DFT results

1. amorphous In-Ga-Zn oxide (In:Ga:Zn = 2:1:1), In atom (neighbours O at 2.06 and 2.10 Å; H at 2.04 Å; nearest metal Zn at 3.03 Å; 2.04 Å from the defect) with the most spin in its sphere at an O vacancy holding one H (charge 0; as H on metal; the missing O was bonded to 1 In, 1 Ga and 1 Zn; nearest metals Ga at 1.7 Å, Zn at 1.9 Å, In at 2.5 Å, In at 3.7 Å and In at 3.9 Å): LAK on r2SCAN geometries (remark: not checked against measurements; a learned potential made the glass; it may ionize in a larger cell; the isotropic part lacks core polarization; this form is never the stable one in HSE06) isotropic ¹¹⁵In hyperfine coupling 7671 MHz, principal ¹¹⁵In hyperfine value (smallest in size) 7579 MHz, principal ¹¹⁵In hyperfine value (middle in size) 7580 MHz, principal ¹¹⁵In hyperfine value (largest in size) 7854 MHz
2. amorphous In-Zn mixed oxide with a molar In-to-Zn ratio of 2:1, In atom (neighbours O at 1.99, 2.07 and 2.10 Å; nearest metal In at 2.99 Å; 2.8 Å from the defect) at an O vacancy holding one H (charge 0; as H on metal; the missing O was bonded to 3 In; nearest metals In at 2.1 Å, In at 2.2 Å, In at 2.8 Å, In at 2.9 Å and In at 3.5 Å): HSE06 on r2SCAN geometries (remark: not checked against measurements; a learned potential made the glass; the structure isn't a minimum in HSE06; this method's Ga and In couplings were 30 to 70% too small in two measured radicals; the isotropic part lacks core polarization; this form is never the stable one in HSE06) isotropic ¹¹⁵In hyperfine coupling 1741 MHz, principal ¹¹⁵In hyperfine value (smallest in size) 1667 MHz, principal ¹¹⁵In hyperfine value (middle in size) 1673 MHz, principal ¹¹⁵In hyperfine value (largest in size) 1884 MHz
3. a-InGaZnO4 (low density, 5.53 g/cc), In atom (neighbours O at 2.01, 2.11, 2.16, 2.17 and 2.22 Å; nearest metal Ga at 2.93 Å; 5.87 Å from the defect) at an O vacancy holding one H (charge 0; as H on metal; the missing O was bonded to 1 In, 1 Ga and 1 Zn; nearest metals Ga at 1.7 Å, Zn at 2.2 Å, In at 2.3 Å, Ga at 2.8 Å and Ga at 3.3 Å): LAK on r2SCAN geometries (remark: not checked against measurements; a learned potential made the glass; it may ionize in a larger cell; the isotropic part lacks core polarization; this form is never the stable one in HSE06) isotropic ¹¹⁵In hyperfine coupling 173 MHz, principal ¹¹⁵In hyperfine value (smallest in size) 170 MHz, principal ¹¹⁵In hyperfine value (middle in size) 170 MHz, principal ¹¹⁵In hyperfine value (largest in size) 179 MHz
4. In2O3 in the amorphous state, In atom (neighbours O at 2.09, 2.11, 2.21, 2.23, 2.30 and 2.42 Å; nearest metal In at 3.06 Å; 4.39 Å from the defect) at an O vacancy holding one H (charge 0; as H on metal; the missing O was bonded to 4 In; nearest metals In at 2.4 Å, In at 2.5 Å, In at 2.5 Å, In at 2.5 Å and In at 2.6 Å): LAK on r2SCAN geometries (remark: not checked against measurements; a learned potential made the glass; it may ionize in a larger cell; the isotropic part lacks core polarization; this form is never the stable one in HSE06) isotropic ¹¹⁵In hyperfine coupling 73.0 MHz, principal ¹¹⁵In hyperfine value (smallest in size) 70.2 MHz, principal ¹¹⁵In hyperfine value (middle in size) 70.4 MHz, principal ¹¹⁵In hyperfine value (largest in size) 78.4 MHz